DFT results

formula, system, method, remark, result
rearranged amorphous Al₂O₃ with F, "one impact of a neutral 35 eV Ar atom, normal-incidence trajectory aimed 0.1 Å off the highest atom (F), 0.07 Å from F at height 1.3 Å above the top and 0.98 Å from top-level Al, slab at 0 K, depths from the highest host atom, positive downward", r2SCAN molecular dynamics, "one trajectory, not a mean; a learned potential made the glass", distance from the projectile to its nearest atom (at 1 fs) 3.22 Å; distance from the projectile to its nearest atom (at 6 fs) 2.57 Å; distance from the projectile to its nearest atom (at 11 fs) 1.94 Å; distance from the projectile to its nearest atom (at 17.2 fs) 1.44 Å; distance from the projectile to its nearest atom (at 18.3 fs) 1.43 Å; distance from the projectile to its nearest atom (at 30.9 fs) 2.50 Å
3C-SiC, "pair made of antisite carbon on the silicon sublattice and nitrogen incorporated on the carbon sublattice, 3C, charge state 0, S = 1/2, approx. C_3v symmetry", r2SCAN on HSE06 geometries, -, net spin on all the C atoms 0.57 electrons; net spin on all the N atoms 0.01 electrons; net spin on all the Si atoms 0.41 electrons